Formula  Space group  Theory  Remark  Energy of mixing from LiAg3O2 and LiNa3O2 in the Ibam structure [meV/atom]
LiNa2AgO2  C2/c, monoclinic  MACE-MPA-0 (machine-learned potential)  doubtful: the cell and its end members may not have kept one structure  -68.40